Crystal & Case & Functional & Minimum possible magnitude of the imaginary frequency at the saddle point [cm-1] \\
\hline
α-cristobalite SiO$_{2}$(101) with single silanols (one OH per surface Si) at 4.9 per nm² & reaction O-MoCl4* + H2O → O-MoCl3(OH)* + HCl (co-reactant's ligand exchange; following O-H* + MoCl5 → O-MoCl4* + HCl; the grafted Mo is bonded to one O of the surface), surface supercell of 1.63 nm² & r²SCAN+rVV10 & 63 \\